compound, system, theory, remark, thermochemical threshold at 0 K [eV]
the gas-phase dissociative ionization e⁻ + InHCl2 → InHCl⁺ + Cl + 2 e⁻, -, ωB97M-V//ωB97X-D3(BJ), not checked against measurements, 11.31
the gas-phase dissociative ionization e⁻ + NbCl5(CO) → NbCl5 + CO⁺ + 2 e⁻, -, B2GP-PLYP-D3(BJ)//ωB97X-D3(BJ), not checked against measurements, 14.41
gas-phase dissociative electron attachment e⁻ + BMe(OH)2 → BMe(OH) + OH⁻, -, PBE0-D3(BJ)//ωB97X-D3(BJ), not checked against measurements, 4.55
gas-phase dissociative electron attachment e⁻ + GaHMeCl → GaHMe⁻ + Cl, -, r2SCAN-D4//ωB97X-D3(BJ), not checked against measurements, 3.68
gas-phase dissociative ionization e⁻ + SiMe3(nPr) → SiMe3⁺ + nPr + 2 e⁻, -, PBE0-D3(BJ)//ωB97X-D3(BJ), not checked against measurements, 9.85
the gas-phase dissociative electron attachment e⁻ + Zr(OMe)4(CO) → Zr(OMe)3(CO) + OCH3⁻, -, PBE0-D3(BJ)//ωB97X-D3(BJ), not checked against measurements, 2.64
gas-phase dissociative ionization e⁻ + As(vinyl) → As + C2H3⁺ + 2 e⁻, -, r2SCAN-D4//ωB97X-D3(BJ), not checked against measurements, 11.61
gas-phase ion-pair formation e⁻ + B(CH2Ph)Cl2 → BCl2⁻ + CH2Ph⁺ + e⁻, -, ωB97M-V//ωB97X-D3(BJ), not checked against measurements, 9.78
gas-phase ion-pair formation e⁻ + BMe(NMe2) → BMe⁺ + NMe2⁻ + e⁻, -, r2SCAN-D4//ωB97X-D3(BJ), not checked against measurements, 12.28
gas-phase dissociative electron attachment e⁻ + HMe-amd → CH3NCCH3⁻ + NHMe, "parent molecule: N,N'-dimethylacetamidine", B2GP-PLYP-D3(BJ)//ωB97X-D3(BJ), not checked against measurements, 3.31
gas-phase dissociative electron attachment e⁻ + TaMeCl4 → TaMeCl3 + Cl⁻, -, B2GP-PLYP-D3(BJ)//ωB97X-D3(BJ), not checked against measurements, 0.43
the gas-phase dissociative electron attachment e⁻ + BFBr → BBr⁻ + F, -, CCSD(T)//ωB97X-D3(BJ), not checked against measurements, 5.19
gas-phase dissociative electron attachment e⁻ + AcOEt → CH3C(O)OCH2⁻ + CH3, parent molecule: ethyl acetate, r2SCAN-D4//ωB97X-D3(BJ), not checked against measurements, 3.05
F⁺ fragment ion production via e⁻ + InFCl2 → InCl2 + F⁺ + 2e⁻ in the gas phase, -, PBE0-D3(BJ)//ωB97X-D3(BJ), not checked against measurements, 21.73
gas-phase reaction e + Ta(NH2)4 → NH2⁺ + Ta(NH2)3 + 2e, -, CCSD(T)//ωB97X-D3(BJ), not checked against measurements, 14.98
F⁺ fragment ion production via e⁻ + SeF6 → SeF5 + F⁺ + 2e⁻ in the gas phase, -, B2GP-PLYP-D3(BJ)//ωB97X-D3(BJ), not checked against measurements, 21.01